Simulation summary

According to PBE, V5W7Os4 (P2) has a total magnetic moment per atom of 0.00 Bohr magnetons per atom.
At the r2SCAN level, hexagonal Zr<sub>5</sub>SnSb<sub>3</sub> (P6<sub>3</sub>/mcm, No. 193) shows a total magnetic moment per atom of 0.00 Bohr magnetons per atom.
At the r²SCAN+rVV10 level, RbAgZrTe3 (P21/m) shows a total magnetic moment per atom of 0.00 Bohr magnetons per atom.
At the HSE06 level, orthorhombic SiH<sub>2</sub>Cl<sub>2</sub> (Pbcn, No. 60) shows a calculated E<sub>g</sub> of 6.90 eV.